Computed values

1. AlCoHf (space group #189): DFT-r2SCAN compression modulus 149 GPa
2. C14H12N2O4Pb (space group #2): r2SCAN+rVV10 compression modulus 17 GPa
3. LaScGa2Al2 (space group P-3m1): DFT-r2SCAN compression modulus 78 GPa
4. ZnAu2MgCa (space group #119): DFT-r2SCAN compression modulus 70 GPa
5. ZrRu2IrB (space group P4/mmm): DFT-r2SCAN compression modulus 264 GPa
6. Sc4RhCu3 (space group Pmmm): DFT-r2SCAN compression modulus 107 GPa
7. Al4Ga2RhLa (space group #123): DFT-r2SCAN compression modulus 99 GPa
8. ZnC (space group #164): r2SCAN+rVV10 compression modulus 90 GPa
9. MoGeAs (space group #12): DFT-r2SCAN compression modulus 151 GPa
10. GaPd5Y (space group #123): DFT-r2SCAN compression modulus 140 GPa
11. Er5Pt2Bi (space group I4/mcm): DFT-r2SCAN compression modulus 72 GPa
12. BiCuEu (space group #194): r2SCAN+rVV10 compression modulus 51 GPa